Compound; Symmetry; Case; Method; Remark; VBM depth below vacuum [eV]; measured
(100) orthorhombic GeSiO4 surface; No. 31; d_slab = 4.2 Å; HSE06@PBE; -; 8.56; -
(010) monoclinic B4N3P surface; No. 8; d_slab = 6.8 Å; DFT-PBEsol; -; 5.69; -
YScN2; -; slab model of the (100) surface, ~8 Å thick ({110} of the parent cubic lattice); r2SCAN+rVV10; -; 2.88; -
(11-20) rhombohedral KBiS2 surface; No. 166; d_slab = 10.2 Å; HSE06@PBE; -; 4.79; -
SrTe; -; slab model of the (110) surface, thickness t ≈ 9 Å; DFT-r2SCAN; -; 4.37; -
W2MoS6; Cm; sheet, 2 layers; DFT-PBE; doubtful; 5.25; -
(101) tetragonal NaGaSe2 surface; No. 140; d_slab = 9.9 Å; optB88-vdW; -; 5.37; -
(010) orthorhombic In2AlAs2Sb surface; No. 44; d_slab = 4.3 Å; DFT-r2SCAN; -; 4.91; -
rhombohedral GaS; No. 166; 2D form, 2 layers thick; revPBE+D3(BJ); -; 5.85; GaS (P63/mmc): ionisation energy = 6.5 eV
(100) monoclinic Cd2ZnS3 surface; No. 5; d_slab = 12.0 Å; revPBE; -; 5.98; -
(001) orthorhombic SiGe surface; No. 51; film thickness: 22.2 Å, termination: H; DFT-PBEsol; -; 4.49; -
(010) monoclinic In4AlSb5 surface; No. 8; d_slab = 9.1 Å; vdW-DF-C09; -; 4.60; -